DFT results

Cl-doped (101̄2)[12̄10] symmetric tilt GB in hcp Ru, substituting on the most open Ru site, one solute atom per 0.69 nm² by r2SCAN (remark: this method missed its lab check) -> segregation energy ΔE_seg from a bulk Ru substitutional site (negative if bound) -0.72 eV